Computed values

BP (F-43m), Mg on B's site at the coherent twin boundary on (111), a rotation twin, charge -1 / PBEsol on rescaled r2SCAN geometries (VASP) (remark: not checked against measurements; uncertain by about 0.005 eV from the potential step across the fault) / dopant segregation energy at the site closest to the fault plane, taken from the side of the polar fault with the lower dopant energy, negative values meaning segregation is favored: -0.086 eV / minimum segregation energy over sites near the planar fault, for the side of the polar fault on which the defect has the lower energy, negative if bound to the fault: -0.193 eV